Simulation summary

With PET-MAD-S 1.6 (machine-learned potential), we obtain for β′-Cu4Ti a wavenumber of the lowest-lying optical phonon at the Brillouin zone centre (negative if imaginary) of 162.0 cm⁻¹.

With MACE-MPA-0 (machine-learned potential), we obtain for Al2B2PAs3 in Cm (remark: without LO-TO splitting) a highest optical phonon frequency at Γ of 432 cm⁻¹.

Calculations on PtAuSrSi2 in I-4m2 with PBEsol (remark: without LO-TO splitting) yield a highest optical phonon frequency at Γ of 354 cm⁻¹.

Calculations on InScY2N4 in Pmm2 (-3.6% axial strain in the [001] direction) with PBE0-1/3 yield a theoretical smallest direct gap of 3.112 eV.